Computed values

At the r2SCAN+rVV10 level, the reaction O-H* + SiH3(NiPr2) → O-SiH3* + HNiPr2 (first ligand exchange) on hydroxylated α-Al2O3(0001), with 5.1 terminal OH and 5.1 bridging OH per nm² (1.37 nm² cell) shows a Si-O internuclear distance across the new bond in the optimized product structure of 1.62 angstrom.